Computed values

H_i near the a-La2O3/a-HfO2 interface, 3.8 Å into the amorphous HfO2 from interface 1, bonded to 1 O at charge +1, bonded to 2 Hf + 2 La at charge -1
functional: HISS
remark: one site in one model; its depth differs with its charge; the same calculation in HSE06 missed its lab check
E_t − E_v (+1/-1), a-La2O3: 3.52 eV